Computed values

uncovered (110) face of tantalum, surface Ta atom (bonded to 10 Ta, and to F of the adsorbate; level with the adsorbate-free surface's top heavy atom; one of 5 alike) beside reacted ClF3 (split into Cl (on Ta) and 3 × F (on Ta)), adsorbed at a surface density of 0.81 × 10¹⁴ per cm²
functional: r2SCAN on r2SCAN+rVV10 geometries
remark: other products may be lower
Bader charge of Ta (ground state): 0.11 e
Bader charge of Ta (with the core hole, counting its charge): -0.56 e
range of the initial-state Ta 4f7/2 shifts over the like atoms (highest less lowest): 0.14 eV

TiC (Fm-3m), Ta migration by the interstitial mechanism
functional: DFT-r2SCAN
Bader charge of Ta (at the transition state): 1.29 e
magnetic moment of Ta (at the transition state): 0 μB
relaxation volume (at the transition state): 28.9 Å³
shortest Ta-C distance (at the transition state): 1.94 Å
shortest Ta-Ti distance (at the transition state): 2.20 Å

TiSi2 (Cmcm), Ta(i) migration, axes a < c < b
functional: DFT-r2SCAN
Bader charge of Ta (in the lowest state): 1.00 e
magnetic moment of Ta (in the lowest state): 0 μB
relaxation volume (in the lowest state): 32.5 Å³
shortest Ta-Si distance (in the lowest state): 2.57 Å
shortest Ta-Ti distance (in the lowest state): 2.82 Å

uncovered (110) face of molybdenum, Ta atom (bonded to 4 N, and to Mo of the surface) of intact adsorbed Ta(NtBu)(NEt2)3, adsorbed at a surface density of 0.65 × 10¹⁴ per cm²
functional: r2SCAN on r2SCAN+rVV10 geometries
Bader charge of Ta (ground state): 1.77 e
Bader charge of Ta (with the core hole, counting its charge): 1.25 e
adsorbate's gain of Bader electrons with the core hole (which overstates the charge transfer): 1.22

α-cristobalite SiO2 (101) with silanol number αOH = 4.9 nm⁻² (single silanols), Ta atom (in a molecule with no bond to the surface; bonded to 5 N) of intact adsorbed Ta(NMe2)5, adsorbed at a surface density of 0.61 × 10¹⁴ per cm²
functional: r2SCAN on r2SCAN+rVV10 geometries
remark: at best metastable, as a reacted form is lower
Bader charge of Ta (ground state): 2.54 e
Bader charge of Ta (with the core hole, counting its charge): 2.23 e
adsorbate's gain of Bader electrons with the core hole (which overstates the charge transfer): 0.05

TaN (P-62m), ε-type structure
functional: DFT-r2SCAN
Bader charge of Ta (on the site beside 3 N): 1.28 e
Bader charge of N (on the site beside 5 Ta): -1.69 e
Bader charge of Ta (on the site beside 6 N): 1.89 e